HSE06@PBE gives a (10-10)-oriented film of GaSb (about 11 Å thick, with P for the outermost Sb) a theoretical band gap of 0.92 eV.

HSEsol predicts that an ultrathin sheet of monoclinic Mo3S4SeTe (space group Cm) (1 layer) has a theoretical band gap of 2.05 eV.